Calculated properties

formula	space group	method	remark	bulk over shear modulus	longitudinal sound speed [km/s]	transverse sound speed [km/s]	mean sound speed [km/s]	Debye temperature [K]	minimum lattice thermal conductivity [W/(m K)]
cubic Ni6Mg2C	Fm-3m, no. 225	r2SCAN	metallic, and in good metals electrons carry most of the heat	2.15	6.35	3.40	3.80	509	1.5
orthorhombic InPdNb4	Cmmm, no. 65	r2SCAN	metallic, and in good metals electrons carry most of the heat	2.76	5.15	2.55	2.86	326	0.83
rhombohedral In2MgN2	R-3m, no. 166	r2SCAN	-	1.82	5.56	3.13	3.48	425	1.1
monoclinic Ta2Mg3O8	C2/c, no. 15	r2SCAN	-	2.35	5.45	2.84	3.18	410	1.2